Formula; System; Theory; Remark; Alloy formation energy referenced to the corresponding HfSTe and HfSSe sheets [meV per atom]
Hf4S4TeSe3; isolated sheet; PBEsol; doubtful: the reference from which the result counts may be unsound; 1.556
Hf2S2TeSe; isolated sheet; MS2; doubtful: it includes the strain energy of another functional's geometry; 2.364